DFT results

Fm-3m Pt(111) on P63/mmc Nb2GaC(0001) by r2SCAN+rVV10 => W_sep 5.98 J/m2, shortest nearest-neighbor distance across the interface 2.52 Å, contact potential difference Φ(film) − Φ(substrate) 1.08 eV
film of Pt(100) [Fm-3m] on Gd2BiO2(001) [I4/mmm], lattice match 3 by r2SCAN+rVV10 => W_sep 4.08 J/m2, shortest nearest-neighbor distance across the interface 2.77 Å, contact potential difference Φ(film) − Φ(substrate) 1.82 eV
CdSe(110) [F-43m]/GdAlO3(001) [Pnma] by r2SCAN+rVV10 with HSE06 band edges (remark: 4f levels left out) => valence-band offset (film minus the substrate) 1.99 eV, conduction-band offset (film minus the substrate) -3.46 eV
film of In(110) [I4/mmm] on TaN(100) [Fm-3m], lattice match 2 by r2SCAN+rVV10 => W_sep 1.22 J/m2, shortest nearest-neighbor distance across the interface 2.91 Å, contact potential difference Φ(film) − Φ(substrate) 0.963 eV
NiAl(110) on Ta2C(01−11) (anti-CdI2 structure) by r2SCAN+rVV10 => W_sep 3.31 J/m2, min(W_sep, 2γ_metal) 3.31 J/m2, wetting angle 49.1 °, metal–substrate distance 2.07 Å
TmAu(110) [Pm-3m]/InGaAs2(100) [P-4m2] [zincblende (110)] by r2SCAN+rVV10 with HSE06 band edges (remark: this method failed a lab check: a barrier's change between two metals on one substrate; 4f levels left out) => φBn -0.0344 eV, φBp 0.593 eV
two-layer CrCl3 slab by r2SCAN+rVV10 => work of separation W_sep 0.197 J/m2, interlayer shear force constant per unit area 10.6 GPa/nm, van der Waals gap (nucleus to nucleus) 3.10 Å
film of Pt(111) [Fm-3m] on Sr3V2O8(0001) [R-3m] by r2SCAN+rVV10 => shortest nearest-neighbor distance across the interface 2.31 Å, interfacial dipole shift 3.24 eV
tetragonal scandium indium silicide Sc5In2Si (space group I4/mcm, No. 140) by DFT-r2SCAN => atomic volume 21.8 Å³/atom
Pm-3m LaPb3(110) on I-42d CdGeAs2(110) by r2SCAN+rVV10 => shortest nearest-neighbor distance across the interface 2.83 Å, interfacial dipole shift -1.34 eV
film of Ti(0001) [P63/mmc] on HfO2(100) [P42/nmc], lattice match 4 by r2SCAN+rVV10 (remark: this method failed a lab check: work of separation) => W_sep 2.54 J/m2
TiC(100) [Fm-3m]/CaS(100) [Fm-3m] by r2SCAN+rVV10 with HSE06 band edges (remark: this method failed a lab check: a barrier's change between two metals on one substrate) => φBn 1.95 eV, φBp 1.44 eV